Computed values

* half-Heusler RhHfAs: DFT (LDA) (remark: doubtful: the gap is so narrow that the bands may be inverted) hole mass (harmonic mean over directions) 0.188 m_e
* BiLaRb<sub>2</sub>Te<sub>4</sub> (P2/m): vdW-DF2 hole mass (harmonic mean over directions) 0.590 m_e